{"formula": "Ba₅AsP₇", "sg": "Cm, monoclinic", "xc": "r²SCAN", "average first-shell bond length around the Ba site [Å]": 3.392}
{"formula": "ordered BaI₀.₅Cl₁.₅", "sg": "Cm, monoclinic", "xc": "r2SCAN+rVV10", "remark": "doubtful: the result may have an error that comes from the set-up or the analysis", "average first-shell bond length around the Ba site [Å]": 3.162}